{"compound": "intermetallic LaNiGa2", "space_group": "Cmmm, orthorhombic", "system": "at a pressure of 6 GPa", "method": "DFT-r2SCAN", "largest La–ligand distance in the first coordination shell [Å]": 3.304, "relative volume variation [%]": -5.686}
{"compound": "La2YAl3O9", "space_group": "Cmmm", "system": "+2.4% biaxial strain in the (001) plane", "method": "DFT-PBE", "largest La–ligand distance in the first coordination shell [Å]": 2.810, "relative change in the (001) interplanar spacing [%]": -1.648}
{"compound": "lanthanum bismuth antimonide (La2BiSb3)", "space_group": "Aem2, orthorhombic", "system": "biaxially strained by -3% in the (001) plane", "method": "DFT-PBEsol", "largest La–ligand distance in the first coordination shell [Å]": 3.440, "relative change in the (001) interplanar spacing [%]": 1.515}
{"compound": "lanthanum ruthenium indium silicide (La2Ru6InSi3)", "space_group": "Pmm2, orthorhombic", "system": "-3% uniaxial strain parallel to [001]", "method": "DFT-PBEsol", "remark": "doubtful", "largest La–ligand distance in the first coordination shell [Å]": 3.764}